formula, case, method, remark, average high-frequency dielectric constant ε_∞
"Y/F co-substituted tetragonal HfO₂ of space group P42/nmc, with Y on 3.12% of cation sites and F on 1.56% of anion sites", "stress-free, one quasi-random Hf31YO63F cell", DFT (LDA), not checked against measurements, 5.16
polar orthorhombic HfO₂ (space group Pca2_1) with 3.12% of the cations replaced by Y and 3.12% by V, "stress-free, one quasi-random Hf30YVO64 cell", DFT (r2SCAN), not checked against measurements, 4.80
"monoclinic Hf₀.₅Zr₀.₅O₂ (P21/c) alloyed with Ca and Ta at 6.25% and 12.5% of the metal sites, respectively", "stress-free, one quasi-random Hf13Zr13Ta4Ca2O64 cell", DFT (LDA), not checked against measurements, 5.18
polar orthorhombic HfO₂ (space group Pca2_1) with 3.12% of the cations replaced by Ba and 6.25% by Ta, "stress-free, one quasi-random Hf29Ta2BaO64 cell", DFT (LDA), not checked against measurements, 5.23